Simulation summary

At the HSE06 level, Ca2SiB2O7 [No. 4] shows a net magnetization of 0.0 μB per atom.